1. the reaction Mo(CH2CHCH2)Cp(CO)2* → Mo(CH2CHCH2)(CO)2* + (Cp)* on Mo(321) precovered with 6.6 CO per nm², 1.67 nm² cell: harmonic transition-state theory on rev-vdW-DF2 (remark: this method missed its lab check on clean surfaces' barriers; an adsorbate's ring lies on the surface, and has nearly left its metal; the barrier may be far too high, as the path may not begin at the reactant's lowest pose; the path may rise further; only an estimate, as no saddle converged; may be too fast, as any rise to the separated fragments isn't counted) log₁₀ of the forward rate constant kf (s⁻¹) at 200 °C -19.1, log₁₀ of the forward rate constant kf (s⁻¹) at 300 °C -13.2, log₁₀ of the forward rate constant kf (s⁻¹) at 400 °C -9.1
2. reaction Ru(Me-amd)2(CO)2* → Ru(Me-amd)2(CO)* + CO* on Ru(10-15) precovered with 5.9 CH3 per nm², 1.69 nm² cell, Me-amd: N,N'-dimethylacetamidinate: harmonic transition-state theory on optB88-vdW//rev-vdW-DF2 (remark: the same calculation in rev-vdW-DF2 missed its lab check on clean surfaces' barriers; the layer rearranges into a higher form than its reference, and a lower one may exist; the saddle has no imaginary mode on a rigid slab; the search may have missed a lower arrangement of the layer; may be too fast, as any rise to the separated fragments isn't counted) log₁₀ of the forward rate constant kf (s⁻¹) at 200 °C 8.1, log₁₀ of the forward rate constant kf (s⁻¹) at 300 °C 8.9, log₁₀ of the forward rate constant kf (s⁻¹) at 400 °C 9.5
3. reaction Al(N(CH3)2)(iPr-amd)* → Al(iPr-amd)* + N(CH3)2* on Al-terminated Ni2Al3(10-11), iPr-amd: N,N'-diisopropylacetamidinate: harmonic transition-state theory on rev-vdW-DF2 (remark: this method missed its lab check on barriers) log₁₀ of the forward rate constant kf (s⁻¹) at 200 °C 5.2, log₁₀ of the forward rate constant kf (s⁻¹) at 300 °C 6.5, log₁₀ of the forward rate constant kf (s⁻¹) at 400 °C 7.4, log10 kb (s⁻¹ per site, unit coverages) at 300 °C 6.0
4. reaction Rh(EtCp)(chd)* → Rh(EtCp)* + chd* on Rh(111) precovered with 7.6 O per nm², 1.57 nm² cell, chd: 1,3-cyclohexadiene: harmonic transition-state theory on RPBE//rev-vdW-DF2 (remark: the layer rearranges into a lower form than its reference; includes a transfer of charge that depends on the cell, and is probably overstated; the layer has a lower arrangement that the search missed; counts from the reactant's rearranged layer; the top may be too high, as its layer is in a higher form than the reactant's; the search may have missed a lower arrangement of the layer; DFT didn't follow the whole path; may be too fast, as any rise to the separated fragments isn't counted) log₁₀ of the forward rate constant kf (s⁻¹) at 200 °C -5.4, log₁₀ of the forward rate constant kf (s⁻¹) at 300 °C -2.4, log₁₀ of the forward rate constant kf (s⁻¹) at 400 °C -0.2
5. surface reaction N₂H₄(ads) → 2 NH₂(ads) on Ir(111) with PF₃ preadsorbed at a coverage of 2.9 nm⁻², 1.03 nm² surface supercell: harmonic transition-state theory on rev-vdW-DF2 (remark: this method missed its lab check on clean surfaces' barriers; the barrier may be too low, as DFT didn't follow the whole path) log₁₀ of the forward rate constant kf (s⁻¹) at 200 °C 10.3, log₁₀ of the forward rate constant kf (s⁻¹) at 300 °C 10.8, log₁₀ of the forward rate constant kf (s⁻¹) at 400 °C 11.1, log10 kb (s⁻¹ per site, unit coverages) at 300 °C 1.9